DFT results

Li5Al3B2Te10 (space group I-4) by an optimally tuned hybrid with spin-orbit coupling -> calculated bandgap energy 3.11 eV
Rh6VO4(PO4)5 (space group Amm2, No. 38) by DD-r²SCANH with spin-orbit coupling -> calculated bandgap energy 2.92 eV
Pb2SnO6 (space group C2/m, No. 12) by DFT-HSE06 -> calculated bandgap energy 1.47 eV
Mg2Sc3SbS8 (space group R-3m, No. 166) by DFT-HSE06 -> calculated bandgap energy 1.57 eV
InSb3S6 (space group C2/m) by DFT-HSE06 -> calculated bandgap energy 1.01 eV
Ca2FeNbO6 (space group R3) by r²SCAN+U -> calculated bandgap energy 2.78 eV
TiGe2O6 (space group Pnnm, No. 58) by DFT-HSE06 -> calculated bandgap energy 3.05 eV
TlYS2 (space group R-3m, No. 166) by DD-r²SCANH with spin-orbit coupling -> calculated bandgap energy 2.32 eV
PoTe5 (space group Cmcm, No. 63) by rev-vdW-DF2 -> calculated bandgap energy 0.00 eV
Sr2CdBiAs (space group Cmc2_1, No. 36) by G0W0 with spin-orbit coupling -> calculated bandgap energy 0.65 eV
MgTlSb (space group P4/nmm, No. 129) by DFT-HSE06 -> calculated bandgap energy 0.49 eV
zinc-blende CuH by HSE06+D3 -> calculated bandgap energy 1.45 eV
Ba3Ag2Si2Te8 (space group I-42d, No. 122) by DFT-HSE06 -> calculated bandgap energy 1.49 eV
YGe3 (space group Cmcm) by r²SCAN+rVV10 -> calculated bandgap energy 0.00 eV
Al2SiSe (space group I-42d, No. 122) by DFT-HSE06 -> calculated bandgap energy 1.76 eV
Li3BaSrNbN4 (space group Cc, No. 9) by DFT-HSE06 -> calculated bandgap energy 3.19 eV